Calculated properties

Formula; Space group; Case; Theory; Remark; Result; experiment
Ag-Zn-Sn compound Ag6ZnSn; Pmm2, orthorhombic; at 2.5 GPa; r²SCAN; -; mean atomic volume 17.3 Å³ per atom; -
CrS2; Fd-3m; started as R-3m; DFT-LDA; doubtful: it includes the strain energy of another functional's geometry; energy relative to the 1T phase 32.34 meV/atom; -
Cu3Au-type Ni3Pt; -; -; GGA-PBEsol; -; mean atomic volume 11.7 Å³ per atom; -
lanthanum lead tin oxide (La2PbSnO6); R-3, rhombohedral; -; HSE06@PBE; -; calculated VBM–CBM gap 3.75 eV; -
BaSc2TiO6; Imm2; -; GGA-PBEsol; -; total (electronic + ionic) dielectric constant 20.9; -
CrB-type YbSi; -; -; r²SCAN; doubtful; "length of lattice vector a 4.340 Å; lattice parameter c 3.827 Å; average nearest-neighbor distance ⟨dNN⟩ 2.709 Å"; a = 4.19, c = 3.77 Å (on the paper's own axes)
theta-Ga2Cu; -; -2.25% biaxial strain in the (001) plane; r²SCAN; without LO-TO splitting; highest phonon wavenumber at q = 0 (without LO–TO splitting) 249 1/cm; -
CdSiSb2; P3m1; -; PET-MAD-S 1.6 (machine-learned potential); -; "C44 15.12 GPa; Voigt-Reuss-Hill Poisson ratio ν_VRH 0.355; longitudinal sound velocity vl (polycrystalline) 3.506 km/s; S-wave velocity of the polycrystalline material 1.661 km/s; θD^el 176.9 K"; -